{"formula": "OsTe2", "sg": "Pa-3", "case": "compare: structure", "xc": "RPBE against the same structure relaxed again", "RPBE energy above the lower-energy polymorph in the attempt's report [meV per atom]": 20}